Calculated properties

We ran r2SCAN+rVV10 on Rh2Ge3Te2Se [P-1] and found that its cell volume per atom is 22 Å³/atom.

When Th2N [P-3m1] is calculated with DFT (r2SCAN), the K_0 is 94 GPa.

When Ru4HfBa6CsO18 [R3m] is calculated with r2SCAN+rVV10, the site magnetic moment (max.) is 1.39 μ_B and the magnetization is 0.00 T.

We ran DFT (r2SCAN) on WTaB [P3m1] and found that its D_calc is 15.22 g/cm^3, its cohesive energy (E_coh) is 7.71 eV atom⁻¹ and its electronic DOS g(E_F) is 0.23 per eV per atom.

We ran DFT (PBEsol) on Cs4HfIn4SiP8 [I222] and found that its formation energy from the elements is -0.4 eV atom⁻¹.

We ran DFT (r2SCAN) on Mn2C [Pnnm] and found that its K_0 is 141 GPa.

When a hydrogen interstitial defect in Al7Pd16Y6 [Fm-3m] is calculated with DFT (r2SCAN), the binding energy for single-H insertion is 1.12 eV, the ΔV_rel(H_i) is -2.7 Å3 and the total magnetic moment of the cell with one extra H atom relative to the pristine cell is 0.00 μ_B.

When Nb12RuBi3O36 [Pm] is calculated with DFT (r2SCAN), the calculated bandgap energy is 1.5 eV.

We ran hybrid DFT (HSE06) on Tl3SbTeS2 [Cm] and found that its calculated bandgap energy is 1.1 eV.

When the Rh3Ni2Ca(10-10) surface [P6/mmm] (ISPIN = 1) is calculated with DFT (r2SCAN), the γ_surf is 1.9 J m-2.

When Al3Ba [Cmcm] is calculated with DFT (r2SCAN), the calculated bandgap energy is 0.0 eV.

When Ge2As2S6ClF [P-1] is calculated with HSE06+D3, the net spin moment is 0.0 μ_B/atom.